{"compound": "zirconium (Zr)", "space_group": "P6_3/mmc, hexagonal", "system": "F bound to a monovacancy, F in 5-fold Zr coordination", "method": "r²SCAN", "lowest of the three local vibrational mode energies of F (host atoms fixed) [meV]": 28, "F LVM energy (middle of 3 modes, fixed host) [meV]": 37, "vibrational quantum hν of F in a rigid host (stiffest of three modes) [meV]": 37}